Relaxed structures from a DFT study of Si2H6 adsorbed on Ni/Si-terminated NiSi(111) precovered with 1.9 (EtCp) per nm²

They can include metastable forms and reference structures, such as a clean host or a free molecule. Learned potentials proposed many of the starting structures, and made any amorphous part.

A slab (C21H33Ni56Si66), relaxed in rev-vdW-DF2 with the first 68 atoms held:
176
Lattice="12.7812 0 0 -2.3901 12.0786 0 0 0 32.5" pbc="T T F"
Si 12.391 1.375 6
Si 5.402 4.395 6
Si 11.195 7.415 6
Si 4.207 10.434 6
Ni 7.761 0.351 6.214
Ni 0.773 3.371 6.214
Ni 6.566 6.391 6.214
Ni -0.422 9.41 6.214
Si 2.795 2.331 6.349
Si 8.588 5.351 6.349
Si 1.6 8.37 6.349
Si 7.393 11.39 6.349
Si 8.068 2.721 6.425
Si 1.08 5.741 6.425
Si 6.873 8.76 6.425
Si -0.115 11.78 6.425
Ni 10.09 1.681 6.56
Ni 3.102 4.701 6.56
Ni 8.895 7.721 6.56
Ni 1.907 10.74 6.56
Si 5.46 0.657 6.774
Si 11.253 3.677 6.774
Si 4.265 6.697 6.774
Si 10.058 9.716 6.774
Ni 4.741 2.824 7.511
Ni 10.534 5.844 7.511
Ni 3.546 8.863 7.511
Ni 9.339 11.883 7.511
Ni 1.213 1.257 7.78
Ni 7.007 4.277 7.78
Ni 0.018 7.296 7.78
Ni 5.811 10.316 7.78
Si 7.483 0.404 8.517
Si 0.494 3.424 8.517
Si 6.288 6.443 8.517
Si -0.701 9.463 8.517
Ni 8.646 2.4 8.731
Ni 1.658 5.42 8.731
Ni 7.451 8.439 8.731
Ni 0.463 11.459 8.731
Si 10.668 1.36 8.866
Si 3.16 1.75 8.942
Si 3.68 4.379 8.866
Si 8.953 4.77 8.942
Si 9.473 7.399 8.866
Si 1.965 7.789 8.942
Si 2.485 10.419 8.866
Si 7.758 10.809 8.942
Ni 5.182 0.71 9.077
Ni 10.975 3.73 9.077
Ni 3.987 6.749 9.077
Ni 9.78 9.769 9.077
Si 6.345 2.706 9.291
Si -0.643 5.725 9.291
Si 5.15 8.745 9.291
Si -1.838 11.765 9.291
Ni -0.167 1.853 10.028
Ni 5.627 4.873 10.028
Ni -1.362 7.892 10.028
Ni 4.432 10.912 10.028
Ni 9.087 0.286 10.296
Ni 2.099 3.305 10.296
Ni 7.892 6.325 10.296
Ni 0.903 9.345 10.296
Si 8.368 2.453 11.033
Si 1.38 5.472 11.033
Si 7.173 8.492 11.033
Si 0.185 11.512 11.033
Ni 3.735 1.427 11.235
Ni 8.342 10.504 11.244
Ni 9.539 4.466 11.275
Ni 2.538 7.493 11.264
Si 5.741 0.369 11.409
Si 11.55 3.373 11.419
Si 4.523 6.397 11.42
Si 9.832 6.836 11.411
Si 10.348 9.451 11.402
Si 2.861 9.825 11.437
Si 11.046 0.76 11.507
Si 4.043 3.771 11.473
Ni -0.939 5.739 11.549
Ni 6.081 2.715 11.565
Ni 4.886 8.757 11.571
Ni -2.095 11.798 11.601
Si 7.254 4.731 11.728
Si 6.076 10.771 11.729
Si 1.447 1.738 11.779
Si 0.263 7.736 11.814
Ni 0.708 3.905 12.541
Ni 7.642 0.881 12.598
Ni 6.424 6.921 12.6
Ni -0.53 9.927 12.613
Ni 9.95 2.342 12.833
Ni 8.722 8.374 12.799
Ni 1.754 11.37 12.797
Ni 2.951 5.309 12.85
Si 3.416 1.316 13.643
Ni 10.272 6.418 13.602
Ni 3.404 9.415 13.646
Si 8.025 10.455 13.644
Ni 11.609 0.425 13.747
Ni 4.62 3.359 13.682
Si 9.136 4.375 13.651
Si 2.231 7.386 13.658
Ni 6.851 4.692 13.874
Si -0.558 5.334 13.908
Si 10.647 8.717 13.945
Ni 5.687 10.741 13.867
Ni 1.085 1.727 13.963
Si 6.777 2.487 14.028
Si 11.89 2.823 14.036
Ni -0.111 7.594 14.02
Si 5.553 8.537 14.025
Si 3.644 11.725 14.036
Si 4.83 5.692 14.056
Si -1.368 11.582 14.082
Si 9.332 0.634 14.224
Si 2.401 3.542 14.229
Si 8.075 6.697 14.229
Si 1.176 9.672 14.204
C 7.136 1.64 15.742
C 5.901 7.7 15.749
C 6.205 0.4 15.837
C 10.843 9.362 15.755
C -1.021 10.619 15.755
C 5.001 6.439 15.855
C 0.421 10.058 15.942
C 8.571 1.076 15.96
C 7.346 7.165 15.97
H 5.221 0.631 16.275
H 4.01 6.642 16.289
C -1.07 8.264 16.318
H 9.887 9.514 16.281
H 9.229 1.786 16.487
H 6.9 2.365 16.543
H 0.885 5.899 16.543
H 7.995 7.898 16.475
H 2.258 8.045 16.533
H 5.649 8.426 16.544
C 0.226 8.664 16.485
H 7.658 10.605 16.473
H 9.044 4.923 16.623
C 5.849 5.472 16.63
H 11.313 7.294 16.622
H 1.069 10.699 16.561
H -1.273 11.293 16.594
C 4.644 11.484 16.596
C 7.139 5.873 16.726
C 5.947 11.85 16.686
H 5.461 4.528 17.021
H 4.24 10.541 16.974
C 1.347 7.935 17.156
C 7.061 11.057 17.295
C 8.27 5.152 17.386
C 1.092 6.464 17.467
H 10.919 0.572 17.588
H 7.913 4.183 17.773
H 6.636 10.214 17.866
H 1.969 6.009 17.951
H 0.233 6.337 18.143
H 1.58 8.489 18.087
H 9.331 6.912 18.152
C 8.012 11.876 18.175
C 8.925 5.956 18.518
H 8.782 11.226 18.617
H 9.862 0.292 18.997
H 9.754 5.391 18.968
H 8.195 6.184 19.309
H 5.742 6.195 20.73
H 8.168 3.73 21.865
Si 6.247 6.256 22.135
H 7.323 7.29 22.203
H 5.995 3.144 22.767
Si 7.081 4.168 22.792
H 5.126 6.675 23.027
H 7.636 4.238 24.176

A slab (C21H33Ni56Si66), relaxed in rev-vdW-DF2 with the first 68 atoms held:
176
Lattice="12.7812 0 0 -2.3901 12.0786 0 0 0 32.5" pbc="T T F"
Si 12.391 1.375 6
Si 5.402 4.395 6
Si 11.195 7.415 6
Si 4.207 10.434 6
Ni 7.761 0.351 6.214
Ni 0.773 3.371 6.214
Ni 6.566 6.391 6.214
Ni -0.422 9.41 6.214
Si 2.795 2.331 6.349
Si 8.588 5.351 6.349
Si 1.6 8.37 6.349
Si 7.393 11.39 6.349
Si 8.068 2.721 6.425
Si 1.08 5.741 6.425
Si 6.873 8.76 6.425
Si -0.115 11.78 6.425
Ni 10.09 1.681 6.56
Ni 3.102 4.701 6.56
Ni 8.895 7.721 6.56
Ni 1.907 10.74 6.56
Si 5.46 0.657 6.774
Si 11.253 3.677 6.774
Si 4.265 6.697 6.774
Si 10.058 9.716 6.774
Ni 4.741 2.824 7.511
Ni 10.534 5.844 7.511
Ni 3.546 8.863 7.511
Ni 9.339 11.883 7.511
Ni 1.213 1.257 7.78
Ni 7.007 4.277 7.78
Ni 0.018 7.296 7.78
Ni 5.811 10.316 7.78
Si 7.483 0.404 8.517
Si 0.494 3.424 8.517
Si 6.288 6.443 8.517
Si -0.701 9.463 8.517
Ni 8.646 2.4 8.731
Ni 1.658 5.42 8.731
Ni 7.451 8.439 8.731
Ni 0.463 11.459 8.731
Si 10.668 1.36 8.866
Si 3.16 1.75 8.942
Si 3.68 4.379 8.866
Si 8.953 4.77 8.942
Si 9.473 7.399 8.866
Si 1.965 7.789 8.942
Si 2.485 10.419 8.866
Si 7.758 10.809 8.942
Ni 5.182 0.71 9.077
Ni 10.975 3.73 9.077
Ni 3.987 6.749 9.077
Ni 9.78 9.769 9.077
Si 6.345 2.706 9.291
Si -0.643 5.725 9.291
Si 5.15 8.745 9.291
Si -1.838 11.765 9.291
Ni -0.167 1.853 10.028
Ni 5.627 4.873 10.028
Ni -1.362 7.892 10.028
Ni 4.432 10.912 10.028
Ni 9.087 0.286 10.296
Ni 2.099 3.305 10.296
Ni 7.892 6.325 10.296
Ni 0.903 9.345 10.296
Si 8.368 2.453 11.033
Si 1.38 5.472 11.033
Si 7.173 8.492 11.033
Si 0.185 11.512 11.033
Ni 3.733 1.426 11.236
Ni 8.342 10.504 11.246
Ni 9.54 4.467 11.273
Ni 2.538 7.494 11.266
Si 5.739 0.368 11.408
Si 11.55 3.375 11.416
Si 4.522 6.396 11.421
Si 9.832 6.837 11.414
Si 10.346 9.448 11.405
Si 2.861 9.825 11.436
Si 11.046 0.761 11.506
Si 4.044 3.772 11.472
Ni 6.082 2.716 11.567
Ni -0.938 5.742 11.552
Ni 4.886 8.758 11.572
Ni -2.095 11.798 11.605
Si 7.256 4.729 11.724
Si 6.077 10.77 11.731
Si 1.447 1.738 11.777
Si 0.266 7.735 11.811
Ni 0.706 3.904 12.541
Ni 7.641 0.879 12.597
Ni 6.423 6.921 12.598
Ni -0.528 9.924 12.612
Ni 9.949 2.345 12.831
Ni 2.95 5.307 12.848
Ni 8.72 8.372 12.803
Ni 1.752 11.369 12.796
Si 3.411 1.315 13.643
Ni 10.269 6.417 13.606
Ni 3.403 9.414 13.644
Si 8.021 10.455 13.645
Ni 11.606 0.426 13.743
Ni 4.616 3.357 13.681
Si 9.132 4.375 13.653
Si 2.225 7.383 13.66
Ni 6.846 4.69 13.865
Si -0.557 5.336 13.909
Si 10.648 8.715 13.946
Ni 5.686 10.741 13.872
Ni 1.081 1.727 13.961
Si 6.772 2.486 14.026
Si 11.888 2.824 14.032
Ni -0.112 7.591 14.016
Si 5.552 8.537 14.02
Si 3.643 11.725 14.031
Si 4.827 5.687 14.059
Si -1.361 11.585 14.075
Si 9.331 0.639 14.222
Si 2.398 3.542 14.231
Si 8.07 6.69 14.231
Si 1.176 9.669 14.205
C 7.131 1.641 15.739
C 5.893 7.7 15.745
C -1.023 10.624 15.749
C 6.206 0.395 15.831
C 10.84 9.37 15.753
C 4.989 6.444 15.856
C 0.418 10.06 15.941
C 8.568 1.084 15.957
C 7.335 7.157 15.971
H 5.223 0.619 16.274
H 3.993 6.655 16.276
C -1.079 8.275 16.329
H 9.88 9.527 16.27
H 9.224 1.798 16.481
H 6.891 2.363 16.54
H 7.986 7.892 16.473
H 5.644 8.429 16.539
C 0.217 8.672 16.495
H 7.719 10.686 16.5
H 8.975 4.839 16.624
C 5.825 5.484 16.649
H 0.908 5.903 16.556
H 11.303 7.306 16.632
H 2.251 8.061 16.559
H 1.067 10.706 16.554
H -1.275 11.303 16.584
C 4.653 11.48 16.585
C 7.118 5.876 16.741
C 5.952 11.857 16.681
H 4.254 10.535 16.963
H 5.43 4.547 17.052
C 1.335 7.946 17.173
C 7.071 11.085 17.309
C 8.241 5.142 17.401
C 1.085 6.474 17.482
H 10.845 0.65 17.711
H 7.857 4.21 17.85
H 6.659 10.21 17.838
H 1.952 6.03 17.993
H 9.408 6.886 18.027
H 0.208 6.341 18.134
H 1.557 8.5 18.108
C 7.948 11.916 18.252
C 8.974 5.973 18.462
H 8.726 11.288 18.71
H 9.795 5.394 18.911
H 9.741 0.284 19.06
H 8.29 6.279 19.268
H 5.418 4.622 20.637
H 7.52 3.635 21.332
Si 6.439 4.586 21.727
H 7.036 5.949 21.859
H 4.869 2.564 23.626
Si 5.463 3.927 23.754
H 4.383 4.882 24.141
H 6.487 3.901 24.839
